compound & symmetry & system & method & remark & result \\
\hline
TlCdCrF6 & P312, trigonal & - & rSCAN & - & largest local spin magnetic moment μ_spin 2.743 μ_B \\
Ga4Al4P5As3 & P3m1 & - & r²SCAN & - & volume 21.3 Å³ per atom \\
SnCdSeTe & Pmmm & at 2 GPa & r²SCAN & - & electronic DOS in a window of about ±0.2 eV centered on the Fermi energy 0.166 states/eV per atom \\
B19 TiAu & Pmma, orthorhombic & 10 GPa & r²SCAN & doubtful & net magnetization 0.53 Bohr magnetons per atom \\
Zn2Sn2GeO8 & C2/m, monoclinic & - & GGA-PBEsol & - & formation energy -1.58 eV per atom \\
Li2CaZrAs4 & P4mm, tetragonal & - & GGA-PBEsol & - & electronic DOS in a window of about ±0.2 eV centered on the Fermi energy 0.335 states/eV per atom \\
CH7P7O4 & Pc, monoclinic & - & HSE06+D3 & - & volume 14.8 Å³ per atom \\
Ti3VTe6 & R-3, rhombohedral & - & r²SCAN+rVV10 & doubtful: it includes the strain energy of another functional's geometry & formation energy -0.82 eV per atom \\
LuZn2Ga & Cmcm, orthorhombic & - & PET-OMat-S (machine-learned potential) & without LO-TO splitting & maximum zone-center phonon frequency (no LO-TO splitting) 216 cm-1 \\
TaNbAl6 & Amm2, orthorhombic & - & vdW-DF3-opt2 & doubtful: it includes the strain energy of another functional's geometry & E − E(P4/mmm ordering) -0.127 meV/atom \\
C6H6N2O2Te & P-1 & at 2 GPa & HSE06+D3(BJ) & doubtful & electron effective mass 2.38 m_0 \\
Ti3Nb3C4 & P3m1, trigonal & - & HSE & - & calculated band gap Eg 0.00 eV \\
Fe9Ge & C2/m & +1.6% uniaxial strain along [001] & GGA-PBEsol & - & volume 11.3 Å³ per atom \\
RbLiHgSe2 & I-4m2, tetragonal & - & vdW-DF3-opt2 & - & electron effective mass 0.11 m_0 \\
Mg4SSe3 & Amm2, orthorhombic & +3.6% equibiaxial strain in (001), other strain components zero & HSE & - & mean nearest-neighbour distance 2.574 Å; shortest Se nearest-neighbour distance 2.608 Å; d_max from Se to its first coordination shell 2.644 Å \\
cubic NbC & - & - & DFT-LDA & - & electronic DOS in a window of about ±0.2 eV centered on the Fermi energy 0.370 states/eV per atom; ⟨vF⟩ 8.015 10⁵ m/s \\
YO2 & P42/mnm, tetragonal & - & MACE-MPA-0 (machine-learned potential) & - & formation energy -2.73 eV per atom \\
Pd2InSn & P4/mmm & - & GGA-PBEsol & - & electronic DOS in a window of about ±0.2 eV centered on the Fermi energy 0.351 states/eV per atom \\
Co4PtAl5 & P4/mmm, tetragonal & - & MACE-MPA-0 (machine-learned potential) & - & volume 12.2 Å³ per atom \\
Ba4CuAuSi6 & Fmm2, orthorhombic & - & GGA-PBEsol & - & volume 24.8 Å³ per atom \\
Cs2KRbSe6 & Cm & - & GGA-PBEsol & - & electron effective mass 0.53 m_0 \\
HfMn2As2 & I4/mmm, tetragonal & (110) biaxial strain, ε = +0.5% & r²SCAN & - & electronic DOS in a window of about ±0.2 eV centered on the Fermi energy 0.759 states/eV per atom; E(ε) − E(0) 0.621 meV/atom; average in-plane stress (tensile positive) 1.152 GPa \\
SnC & P3m1, trigonal & - & r²SCAN & - & theoretical density 6.478 g/cm^3; mean nearest-neighbour distance 2.058 Å; lattice constant a 3.151 Å; lattice constant c 11.69 Å; mean radius of the first coordination shell around the tin site 2.141 Å \\
InSbS3Se & P1, triclinic & - & HSE & - & calculated band gap Eg 2.80 eV \\